Computed values

Crystal & Symmetry & experiment & Functional & ΔE$_{f}$ [eV per atom] \\
\hline
AlPO4 & I-4 & AlPO4 (phase not stated): formation enthalpy -1733.8 kJ/mol, or -2.9949 eV/atom (single crystal, 298 K) & r2SCAN+rVV10 & -2.87 \\
MnPdSb$_{6}$ & C2/m & - & r2SCAN+rVV10 & -0.16 \\
K4LiSn2N3 & P212121 & - & r2SCAN meta-GGA & -0.25 \\
V2RuGe6 & C222 & - & r2SCAN meta-GGA & -0.08 \\
SrSc$_{2}$IrO$_{6}$ & P2$_{1}$ & - & r2SCAN meta-GGA & -2.75 \\
Ta3W & P4/mmm & - & r2SCAN meta-GGA & -0.06 \\
Cu$_{15}$Fe$_{3}$Sc$_{15}$GaAlTiO$_{38}$N & P3 & - & r2SCAN+U & -2.54 \\
Tl$_{3}$Mg$_{2}$OsO$_{9}$ & P$\bar{3}$c1 & - & HSE06 hybrid DFT & -1.24 \\